First-principles data

| Formula | Symmetry | System | Theory | D(E) averaged from about 0.4 eV below to about 0.4 eV above EF [states/eV per atom] |
|---|---|---|---|---|
| PtSeTe | P3m1 | Sb substituting for Pt, 1 in 9 | PBE | 0.347 |
| TiMoN2 | P-3m1 | - | AM05 | 0.359 |
| BaSrTa2O6 | P4/mmm | F replacing O (F_O) (site 1 of 3), 1 in 24 | r2SCAN | 0.263 |
| LaRu2Si2 | I4/mmm | Sb replacing Si (Sb_Si), 10% Sb | rev-vdW-DF2 | 0.470 |